Compound	Symmetry	Functional	Remark	Highest Γ-point phonon frequency [cm⁻¹]
Ag4Se3	I4_1/amd, No. 141	PBEsol	without LO-TO splitting	256